We ran GFN1-xTB (tight binding) on rhombohedral HfSi2N4 in R3m (biaxially strained by -1% in the (11-20) plane) (remark: doubtful) and found that its hole mass (harmonic mean over directions) is 1.976 m_e. We ran DFT-PBEsol on trigonal ZnCdS2 in P3m1 (biaxially strained by +1% in the (10-10) plane) and found that its hole mass (harmonic mean over directions) is 0.425 m_e, its energy relative to the unstrained cell is 1.285 meV/atom and its mean in-plane stress, positive in tension is 1.075 GPa. We ran DFT-r2SCAN on tetragonal TaVO4 in I-4m2 (collinear AFM, moments changing sign from one (110) plane to the next) (remark: doubtful) and found that its density of states within about 0.4 eV of the Fermi level is 0.212 states/eV per atom. We ran DFT-PBE on WMoN2 in C2/m (+1.6% uniaxial strain along [010]) and found that its density of states within about 0.4 eV of the Fermi level is 0.446 states/eV per atom.